* gaseous Si(OMe)3(Me-amd), name: (N,N'-dimethylacetamidinato)trimethoxysilane: G0W0@ωB97X-D3(BJ)//ωB97X-D3(BJ) (remark: not checked against measurements) EB of occupied level 24 (numbered from the HOMO, degenerate levels grouped) 21.4 eV, EB of occupied level 25 (numbered from the HOMO, degenerate levels grouped) 22.0 eV, EB of occupied level 26 (numbered from the HOMO, degenerate levels grouped) 22.4 eV, EB of occupied level 27 (numbered from the HOMO, degenerate levels grouped) 23.0 eV, EB of occupied level 28 (numbered from the HOMO, degenerate levels grouped) 23.8 eV, EB of occupied level 29 (numbered from the HOMO, degenerate levels grouped) 26.8 eV